Task: estimate the r²SCAN result for monoclinic Cu2C5NH4SCl (space group Pc).
Answer: low-frequency dielectric constant 5.7

Q: What does r²SCAN give for cubic GaNiTa (space group F-43m)?
A: The 1D u_rms(Ta) at 0 K is 0.027 Å, the 1D u_rms(Ni) at 0 K is 0.036 Å and the 1D u_rms(Ga) at 0 K is 0.037 Å.

Task: estimate the r²SCAN result for rhombohedral NbCu3SeS3 (space group R3m) (at 300 K).
Answer: frequency at 50% cumulative lattice thermal conductivity 39 1/cm and frequency at 90% cumulative lattice thermal conductivity 64 1/cm

Task: estimate the r²SCAN result for SrHf(BO3)2 (space group R-3).
Answer: 1D u_rms(Sr) at 298 K 0.093 Å, 1D u_rms(Hf) at 298 K 0.068 Å, 1D u_rms(B) at 298 K 0.078 Å and 1D u_rms(O) at 298 K 0.095 Å